{"compound": "aqueous-phase HNO3", "system": "singlet, protonated at O; ligand, in any protonation state: nitrate", "method": "B3LYP-D4/C-PCM with 12 explicit outer waters", "remark": "a structure keeps a stray imaginary mode; a species often fell apart among outer waters", "mean number of hydrogen bonds donated to the outer waters": 1, "mean number of hydrogen bonds accepted from the outer waters": 1}
{"compound": "aqueous-phase CH3N5", "system": "singlet, protonated at ring N; ligand, in any protonation state: 5-aminotetrazolate", "method": "B3LYP-D4/C-PCM with 12 explicit outer waters", "mean number of hydrogen bonds donated to the outer waters": 2.3, "mean number of hydrogen bonds accepted from the outer waters": 3.3}